Q: What does LAK on r²SCAN geometries give for an In atom (bonded to 5 O; 3.72 Å from the defect) at an O vacancy (charge +2; the missing O was bonded to 3 In; nearest metals In at 2.0 Å, In at 2.1 Å, In at 2.2 Å, In at 3.4 Å and In at 3.6 Å) in amorphous In2O3 (remark: such values missed their lab check, which had only other elements; a learned potential made the glass)?
A: The quadrupole coupling C_Q of ¹¹⁵In is -112 MHz.

Q: What does LAK on r²SCAN geometries give for an In atom (bonded to 6 O; 3.94 Å from the defect) at interstitial H (charge +1; as a hydroxyl; nearest metals Zn at 2.4 Å, Zn at 2.5 Å, In at 2.6 Å, Zn at 2.6 Å and Zn at 3.0 Å) in amorphous In-Zn-O with In:Zn = 2:1 (remark: such values missed their lab check, which had only other elements; a learned potential made the glass)?
A: The quadrupole coupling C_Q of ¹¹⁵In is -230 MHz.